DFT results

| Crystal | Symmetry | Method | DOS within ~0.4 eV of E<sub>F</sub> [states/eV per atom] |
|---|---|---|---|
| Ti5NiGe3Si3 | Imm2 | WC | 0.703 |